DFT results

crystal  method  remark  298 K reaction enthalpy [kJ mol⁻¹]
gas-phase reaction MoF6 + CH3SH → Mo(CH3S)F5 + HF  PW6B95-D3(BJ)//ωB97X-D3(BJ)  the same calculation in ωB97M-V missed its lab check on transition metals' reaction enthalpies  16.8